Computed values

Task: estimate the transition-state theory on r2SCAN+rVV10 result for MoO2Cl2 adsorbed on a full inhibitor layer of pyridine (bound by pyridine → pyridine*; 2.1 per nm²) on amorphous SiO2 with 4.1 OH per nm² (1.45 nm² cell) (remark: not checked against measurements; one patch of a glass that a learned potential made; the slab has a lower form; with estimated vibrations).
Answer: Arrhenius desorption activation energy of the intact molecule at 400 °C 1.00 eV, log₁₀ of the Arrhenius prefactor for desorption of the intact molecule, in s⁻¹, at 400 °C 17.3, log10 of the rate constant for non-dissociative desorption in s⁻¹ at 250 °C 7.6, log10 of the rate constant for non-dissociative desorption in s⁻¹ at 400 °C 9.8 and log10 of the rate constant for non-dissociative desorption in s⁻¹ at 550 °C 11.1

Task: estimate the RPBE on rescaled r2SCAN geometries result for an unsupported (100) film with a thickness of 0.45 nm, made of IrAl [Pm-3m, #221] (3 atomic layers, Al-terminated on both sides, T = 300 K, transport along [011]) (remark: not checked against measurements).
Answer: Sharvin conductance per unit width with EF shifted by -0.2 eV 4.13 G₀/nm, Sharvin conductance per unit width with EF shifted by -0.1 eV 4.71 G₀/nm, Sharvin conductance per unit width with EF shifted by +0.1 eV 6.17 G₀/nm and Sharvin conductance per unit width with EF shifted by +0.2 eV 6.44 G₀/nm

Q: What does ωB97M-V//ωB97X-D3(BJ) give for gaseous CH2=CMeCOOMe (name: methyl methacrylate)?
A: The ionisation energy (vertical) is 9.92 eV and the adiabatic ionization energy is 9.40 eV.

Task: estimate the r2SCAN+rVV10 with HSE06 band edges result for a F atom occupying a Sb lattice site in zinc-blende aluminum antimonide (growth conditions chosen to minimise the dopant's formation energy, chemical potentials of -5.22 eV (F) and -0.48 eV (Sb) referenced to the elements) (remark: an unsure finite-size correction; not checked against measurements).
Answer: E_form at the VBM (q = -3) 7.67 eV

Task: estimate the r2SCAN meta-GGA result for Co on Al's site at the antiphase boundary on (110) in RuAl [Pm-3m] (with a shift of 1/2[1-11], after sliding sideways from the ideal structure) (remark: this method probably overstates the magnetism).
Answer: nearest-neighbour distance of Co at the site closest to the fault plane 2.545 angstrom, nearest-neighbor distance of Co far from the fault 2.554 angstrom and relaxation volume Ω_rel in the bulk-like region distant from the fault -1.1 Å^3

Task: estimate the r2SCAN with semicore states result for an O atom (bonded to 1 In, 1 Ga and 1 Zn at 1.87 to 2.12 Å) in a-InGaZnO4 at a low density of 4.75 g/cm³ (defect-free, melt-quenched sample 4) (remark: such values missed their lab check; a learned potential made the glass).
Answer: ¹⁷O quadrupole coupling C_Q (eQV_zz/h) 4.88 MHz

Task: estimate the r2SCAN on r2SCAN+rVV10 geometries result for a Hf atom (in Br3Hf; bonded to 3 Br, and to Si of the surface) of the adsorbed product of the step Si-H* + HfBr4 → Si-HfBr3* + HBr on 2×1-reconstructed Si(100) slab with both atoms of every dimer singly H-terminated (surface concentration Γ = 0.85 nm⁻²) (remark: the product may have lower forms).
Answer: Q_Bader of Hf (ground state) 1.97 e

Task: estimate the RPBE on r2SCAN geometries result for a recoiling Ge atom in SiGe [F-43m] (bonded to 4 Si, 144-atom cell at 0 K, kicked along [0.32 -0.48 1], 26° from pointing at a bonded neighbour, on a line that passes 1.1 Å from the Si atom 2.2 Å ahead, one trajectory after a recoil of 17.2 eV) (remark: not checked against measurements).
Answer: maximum potential energy along the trajectory relative to the perfect crystal 13.14 eV

Task: estimate the RPBE + a Boltzmann size-effect model result for Cu2ScAl [Fm-3m] (averaged over orientations, single crystal with fully diffuse surfaces) (remark: not checked against measurements; its bulk resistivity comes from a calculation that missed its lab check).
Answer: line resistivity at 295 K (5 nm CD, aspect ratio 1) 40.8 μΩ·cm, line resistivity at 295 K (10 nm CD, aspect ratio 1) 27.6 μΩ·cm, line resistivity at 295 K (20 nm CD, aspect ratio 1) 21.0 μΩ·cm and line resistivity at 295 K (50 nm CD, aspect ratio 1) 17.1 μΩ·cm

Q: What does r2SCAN+rVV10 give for Ba-doped polar orthorhombic ZrO2 (Pca2₁) with Ba on 3.12% of cation sites and charge-compensating vacancies on 1.56% of O sites (Zr31BaO63 SQS (one configuration), (111) film, in-plane strain +3% biaxial, single domain, long axis labelled 1, polarization axis labelled 3 with its sense taken from the fluorite parent) (remark: not checked against measurements)?
A: The C11 is 218 GPa, the C22 is 323 GPa, the C33 is 332 GPa, the C23 is 93 GPa, the C13 is 48 GPa and the C12 is 68 GPa.

Q: What does CCSD(T)//ωB97X-D3(BJ) give for the reaction Mo(O)H2(g) + e⁻ → MoH2(g) + O⁻(g) (remark: not checked against measurements; some of this molecule's thresholds have a large triples correction)?
A: The Eth (thermochemical, 0 K) is 5.17 eV.

Task: estimate the r2SCAN+rVV10 result for a parallel bilayer of SnS2 on HfS2 in AbC CaB stacking (stacking notation starts at the bottom, capitals mark anions, common in-plane lattice imposed on the layers) (remark: not checked against measurements).
Answer: ΔE relative to AbC AbC stacking 71.90 meV per unit cell, vertical distance between the nearest atomic planes of adjacent layers 3.667 angstrom and electrostatic potential difference (vacuum above minus vacuum below) 76.5 mV

Q: What does transition-state theory on rev-vdW-DF2//r2SCAN+rVV10 give for the reaction O-[C3H9Si]* + Ru(EtCp)2 → O-Ru(EtCp)* + [C3H9Si]EtCp (Ru(EtCp)2 = bis(ethylcyclopentadienyl)ruthenium) at a full inhibitor layer of (dimethylamino)trimethylsilane (bound by SiMe3(NMe2) + H* → SiC3H9* + C2H7N; 3.9 per nm²) on a-Ta2O5 slab with 4.7 surface OH per nm² (1.27 nm² supercell, gas pressure 10 Pa) (remark: not checked against measurements; from a constrained structure, not a true saddle; one patch of a glass that a learned potential made; the slab has a lower form; with estimated vibrations)?
A: The log10 of the fraction of impinging molecules that react at 250 °C is -63.5.

Task: estimate the RPBE ΔSCF on r2SCAN+rVV10 geometries result for a C atom (bonded to H, 2 C and Ru; C-C 1.41 to 1.43 Å, C-Ru 2.19 Å; one of 2 alike) of gaseous tricarbonyl(1,3-cyclohexadiene)ruthenium (Ru(chd)(CO)3) (molecule in vacuo) (remark: its lab check passed, but lacked some of these elements).
Answer: C 1s ionization potential (IP, relative to vacuum, aligned to one experimental line) 290.78 eV and carbon 1s core-electron binding energy shift (ΔCEBE) from C bonded to 4 H in gaseous CH4 -0.06 eV

Task: estimate the DFT (PBEsol) result for Al on Nb's site in Nb [Im-3m] (remark: this method missed its lab check).
Answer: Ω_rel -2.2 Å^3

Task: estimate the harmonic transition-state theory on optB88-vdW//rev-vdW-DF2 result for the reaction Ti(C2H5)CpCl2* + H* → TiCpCl2* + C2H6* on Al-terminated γ-TiAl(110) (remark: the same calculation in rev-vdW-DF2 missed its lab check on barriers; the barrier may be far too high, as the path may not begin at the reactant's lowest pose).
Answer: log10 of the forward rate coefficient in s⁻¹ per surface site at 200 °C, for unit coverages of the reactants -1.6, log10 of the forward rate coefficient in s⁻¹ per surface site at 300 °C, for unit coverages of the reactants 1.0, log10 of the forward rate coefficient in s⁻¹ per surface site at 400 °C, for unit coverages of the reactants 2.8 and 300 °C reverse rate constant per site at unit coverages, log10(k/s⁻¹) -6.6

Q: What does ωB97M-V//ωB97X-D3(BJ) give for the gas-phase ion-pair formation e⁻ + SiMe2F2 → SiMeF2⁺ + CH3⁻ + e⁻ (remark: not checked against measurements)?
A: The Eth (thermochemical, 0 K) is 11.73 eV.

Q: What does RPBE at r2SCAN's lattice give for a complex of H in an interstitial position and a vanadium atom occupying a Si lattice site in 4H-silicon carbide [P6_3mc, #186] (4H polytype, charge 0, Cs symmetry, local vibrational mode: the highest of 3, mainly a stretch of C-H) (remark: rough, as the stretch pulls hard on its neighbours)?
A: The harmonic wavenumber ν̃ is 2661 1/cm.

Task: estimate the r2SCAN meta-GGA result for an O atom (bonded to 1 In and 2 Ga; 3.36 Å from the defect) at interstitial H (charge -1; as H on metal; nearest metals Zn at 1.6 Å, In at 1.9 Å, Ga at 2.8 Å, In at 2.9 Å and In at 2.9 Å) in amorphous oxide with a metal composition of In:Ga:Zn = 1:2:1 (remark: not checked against measurements; a learned potential made the glass; usually not the lowest form at this charge; without the cell's charged background, about 0.2 eV higher per unit of positive charge; with the core hole its sign may differ).
Answer: O 1s BE shift (initial state only) vs. mean O BE of the defect-free film -0.17 eV and initial-state ΔBE(O 1s) vs. the same atom without the defect -0.10 eV

Task: estimate the LAK on r2SCAN geometries result for an O atom (bonded to 3 In and 1 Zn at 2.02 to 2.19 Å) in amorphous In-Zn oxide (In:Zn = 1:1) (defect-free, quenched sample 3) (remark: such values missed their lab check; a learned potential made the glass).
Answer: ¹⁷O quadrupole coupling C_Q (eQV_zz/h) -2.88 MHz

Q: What does r2SCAN+rVV10 give for the etch step *MoCl4 + *Cl → MoCl5(g) (the Mo is an adatom, and takes Cl from the terrace) on Mo(110) with 5.4 Cl per nm² on its terrace (1.12 nm² cell)?
A: The change in zero-point energy from initial state to transition state is -0.01 eV.

Q: What does ωB97X-D3(BJ) give for gaseous HfH2F⁻ (singlet, anion of: fluorodihydridohafnium)?
A: The harmonic vibrational frequency of mode 1 of 6 (ascending order) is 197 1/cm, the harmonic vibrational frequency of mode 2 of 6 (ascending order) is 337 1/cm, the harmonic vibrational frequency of mode 3 of 6 (ascending order) is 400 1/cm, the harmonic vibrational frequency of mode 4 of 6 (ascending order) is 568 1/cm, the harmonic vibrational frequency of mode 5 of 6 (ascending order) is 1342 1/cm and the harmonic vibrational frequency of mode 6 of 6 (ascending order) is 1466 1/cm.

Q: What does LDA on rescaled PBEsol geometries give for the (223) surface of Ir [Fm-3m] (unreconstructed, vicinal to (111)) (remark: not checked against measurements)?
A: The surface energy per unit area is 3.14 J/m2.

Task: estimate the HSE06 hybrid DFT result for Pt in an interstitial position in cubic yttrium oxide [Ia-3, #206] (each chemical potential set to the energy per atom of the pure element) (remark: a lower state may be missing; a hybrid suits this metal reservoir poorly; not checked against measurements).
Answer: ΔHf (EF = E_VBM + Eg/2) 3.83 eV, lowest-formation-energy charge state at midgap 0.00 e, E_form at the VBM (q = +4) -4.00 eV, E_form at the VBM (q = +3) -2.51 eV, E_form at the VBM (q = +2) -1.01 eV and E_form at the VBM (q = 0) 3.83 eV